Computed values

r2SCAN + one-dimensional multiphonon theory with HSE06 coupling predicts that a zirconium–vacancy defect pair (Zr_Hf–V_O) in monoclinic HfO2 (oxygen site having 4 hafnium neighbours, mean distance 2.20 Å, excess of spin-up over spin-down worth 1 μB at charge +1 and 0 μB at charge 0, charge +1 relaxed to a metastable form) (remark: other routes probably dominate; such values missed their lab check badly, and real capture can be far faster) has a direct multiphonon electron capture cross-section at 300 K, charge state +1 of 1.1e-15 cm².